DFT-HSE06 predicts that magnesium germanium nitride in R3m has a cell volume per atom of 11.8 Å³ per atom.

AM05 gives LaGa2Si2 in P-3m1 a formation enthalpy of -0.39 eV per atom.

DFT-HSE06 gives barium aluminum tantalate in Fm-3m an a of 7.956 angstrom, a mass per unit volume of 7.630 g cm⁻³ and a mean NN distance of 2.146 angstrom.

DFT-PBEsol predicts that Ag2Hg2P2Se5S3 in P1 has an electron band mass of 0.16 m0.

SevenNet-0 (machine-learned potential) gives Sc4C2SbTe in P-6m2 (remark: without LO-TO splitting) a maximum zone-center phonon frequency (no LO-TO splitting) of 429 cm^-1.

MACE-MPA-0 (machine-learned potential) gives Ca5MgSe6 in Cm a bulk modulus K of 31 GPa.

LAK gives Ca3Mg2Cu2As4 in P-3m1 (at the lattice parameters of Sr3Mg2Cu2As4) a calculated minimum direct band gap of 0.853 eV.

DFT-r2SCAN predicts that ZrPd4Pt4 in Cm has a mass per unit volume of 15.40 g cm⁻³, a mean NN distance of 2.789 angstrom, an a of 11.87 angstrom, a cell length b of 3.969 angstrom, a lattice parameter c of 8.392 angstrom and a conventional unit cell angle β of 134.9 degrees.

DFT-r2SCAN gives CaYCu2Ga4 in Amm2 an electron-phonon coupling strength λ of 0.271 and an electronic MFP λ_e (T = 300 K) of 10.90 nm.

DFT-PBEsol gives Cu2CdSnTe2S2 in Fmm2 a formation enthalpy of -0.26 eV per atom.

rev-vdW-DF2 predicts that Sc4Sb3Se in Cmmm has a near-Fermi-level density of states (DOS, window half-width ≈ 0.2 eV) of 0.332 states/eV per atom.

DFT-PBEsol predicts that MgZnCuInS4 in I-4 (applied [001]–[110] shear of +2.25%) (remark: doubtful) has a static k value of 9.7.

HSE12 predicts that ScPdGa in P-6m2 has a near-Fermi-level density of states (DOS, window half-width ≈ 0.2 eV) of 0.390 states/eV per atom and a mean carrier speed at the Fermi energy of 6.385 10⁵ m/s.

DFT-PBEsol predicts that LiHfPtIn in F-43m has a calculated band gap of 1.14 eV.

DFT-r2SCAN gives Cs2CoS2F in P-3m1 a cell volume per atom of 22.1 Å³ per atom.

DFT-PBEsol predicts that Al5NP3As in Imm2 has an electron band mass of 0.27 m0.

RPA@r2SCAN predicts that BaAgO2 in P4/mmm (remark: doubtful: it includes the strain energy of another functional's geometry) has a formation enthalpy of -1.57 eV per atom.

r2SCAN+SOC predicts that La2AsTe in R-3m has a cell volume per atom of 32.0 Å³ per atom.

DFT-PBEsol predicts that copper(I) nitrate in R-3c has an electron band mass of 1.39 m0.

DFT-r2SCAN gives SrCP2 in R-3m (remark: without LO-TO splitting) a maximum zone-center phonon frequency (no LO-TO splitting) of 1321 cm^-1.

DFT-PBEsol gives monoclinic Ga2S3 in Cc (at 2 GPa) a frequency of the lowest Γ-point optical mode (negative values denote imaginary frequencies) of 67.19 cm^-1, an average electronic part of the relative permittivity of 6.587 and a static refractive index n(0) averaged over directions of 2.567. As measured, Ga2S3 (γ, F-43m) at ambient pressure has an electronic permittivity of 5.8 (298 K, infrared reflectivity).

SevenNet-l3i5+D3(BJ) (machine-learned potential) gives Tl4H4Te3Se in P1 a bulk modulus K of 18 GPa.

DFT-PBEsol predicts that Pb2Ge2STe3 in R3m ((0001) in-plane biaxial strain of +2.4%) has an energy difference ΔE with respect to the unstrained lattice of 7.591 meV atom⁻¹ and a mean in-plane normal stress in the tension-positive convention of 1.772 GPa.

DFT-HSE06 gives RaMgPH in P3m1 a cell volume per atom of 22.6 Å³ per atom.